We ran DFT (PBEsol) on Mn4 N1 (space group Pm-3m, no. 221) and found that its unit cell dimension a is 3.685 Å, its crystal density is 7.756 g/cc, its mean nearest-neighbour distance is 1.995 Å, its smallest first-neighbour distance of manganese is 1.843 Å and its largest Mn–ligand distance in the first coordination shell is 2.606 Å. Measurements on it find a = 3.87 Å (perovskite) and a density of 6.789 g/cm³ (X-ray density).

We ran DFT (PBEsol) on ordered Sn<sub>0.25</sub>Si<sub>0.75</sub> (space group P3m1, no. 156) (at 1 GPa) and found that its unit cell dimension a is 3.997 Å, its length of lattice vector c is 6.644 Å, its crystal density is 3.666 g/cc, its mean nearest-neighbour distance is 2.408 Å, its smallest first-neighbour distance of tin is 2.514 Å and its largest Sn–ligand distance in the first coordination shell is 2.584 Å.

We ran DFT (PBEsol) on Mg1 Te1 (space group Fm-3m, no. 225) and found that its unit cell dimension a is 5.906 Å, its crystal density is 4.898 g/cc, its mean nearest-neighbour distance is 2.953 Å, its smallest first-neighbour distance of tellurium is 2.953 Å and its largest Te–ligand distance in the first coordination shell is 2.953 Å. In experiments on Mg1 Te1 (wurtzite, P63mc), the density is 3.86 g/cm³ (calculated (X-ray) density).

We ran DFT (PBEsol) on Al1 In2 N3 (space group Cmc2<sub>1</sub>, no. 36) (uniaxially strained by -3% along [010]) and found that its unit cell dimension a is 10.30 Å, its unit cell dimension b is 5.685 Å, its length of lattice vector c is 5.481 Å, its crystal density is 6.178 g/cc, its mean nearest-neighbour distance is 1.973 Å and its smallest first-neighbour distance of indium is 2.138 Å.

We ran r2SCAN meta-GGA on ordered Mg<sub>0.75</sub>Zn<sub>0.25</sub>S (space group C2/m, no. 12) (under biaxial strain of +2.4% in the (010) plane) and found that its unit cell dimension a is 12.39 Å, its unit cell dimension b is 3.605 Å, its length of lattice vector c is 6.479 Å, its crystal density is 3.106 g/cc, its mean nearest-neighbour distance is 2.577 Å and its smallest first-neighbour distance of zinc is 2.555 Å.

We ran DFT (PBE) on Ge2 Nd6 Ni1 S14 (space group P3, no. 143) and found that its unit cell dimension a is 10.17 Å and its length of lattice vector c is 5.806 Å.

We ran DFT (PBE) on Pd1 Pt1 Se2 Te2 (space group Pm, no. 6) (at 1 GPa) and found that its unit cell dimension a is 5.019 Å, its unit cell dimension b is 3.946 Å, its length of lattice vector c is 6.841 Å, its crystal density is 8.760 g/cc, its mean nearest-neighbour distance is 2.612 Å and its smallest first-neighbour distance of selenium is 2.575 Å.

We ran DFT (PBE) on Co1 Ir2 Ni5 Si8 (space group Pm, no. 6) (under biaxial strain of +3% in the (001) plane) and found that its unit cell dimension a is 5.418 Å, its unit cell dimension b is 3.439 Å, its length of lattice vector c is 11.35 Å, its crystal density is 7.548 g/cc, its mean nearest-neighbour distance is 2.322 Å and its smallest first-neighbour distance of silicon is 2.281 Å.

We ran DFT (PBE) on Hf4 Si1 Zn1 (space group I422, no. 97) (uniaxially strained by +1% along [110]) and found that its unit cell dimension a is 6.641 Å, its length of lattice vector c is 5.241 Å, its crystal density is 11.60 g/cc, its mean nearest-neighbour distance is 2.763 Å, its smallest first-neighbour distance of zinc is 2.620 Å and its largest Zn–ligand distance in the first coordination shell is 2.841 Å.

We ran r2SCAN meta-GGA on C2 N2 Nb1 Ta1 W2 (space group Pmm2, no. 25) (under biaxial strain of +3% in the (001) plane) and found that its unit cell dimension a is 2.945 Å, its unit cell dimension b is 3.024 Å, its length of lattice vector c is 10.02 Å, its crystal density is 12.91 g/cc, its mean nearest-neighbour distance is 2.228 Å and its smallest first-neighbour distance of tantalum is 2.203 Å.

When Cd1 Cr3 O7 (space group R-3, no. 148) is calculated with PBE+U, the unit cell dimension a is 7.790 Å and the length of lattice vector c is 15.93 Å.

When Hf2 Si4 Ti1 V1 (space group Pmm2, no. 25) is calculated with DFT (PBE), the unit cell dimension a is 3.629 Å, the unit cell dimension b is 7.639 Å, the length of lattice vector c is 4.607 Å, the crystal density is 7.387 g/cc and the mean nearest-neighbour distance is 2.631 Å.